Calculated properties

Task: estimate the PBEsol on HSE06 geometries result for the S_C–Vac_Si complex in 4H-silicon carbide (4H polytype, charge +1, spin 3/2, on the hexagonal site of Si and the quasi-cubic site of C, about Cs symmetry, nucleus: Si with 4 C at 1.85 to 1.89 Å, 1.85 Å from the atom with the most spin, mean of 2 alike) (remark: a state with opposed spins is lower; the ground state is unsure; the isotropic part lacks core polarization).
Answer: isotropic ²⁹Si hyperfine coupling a 8.21 MHz and axial ²⁹Si hyperfine coupling b (A∥ = a + 2b) 0.06 MHz

Q: What does PBEsol on HSE06 geometries give for the Ga_Si–Pt_Si complex in diamond cubic silicon (charge 0, spin 1/2, about Cs symmetry, nucleus: Si with 4 Si at 2.35 to 2.36 Å, 5.99 Å from the atom with the most spin, mean of 2 alike) (remark: the isotropic part lacks core polarization)?
A: The isotropic ²⁹Si hyperfine coupling a is -16.9 MHz and the axial ²⁹Si hyperfine coupling b (A∥ = a + 2b) is -2.33 MHz.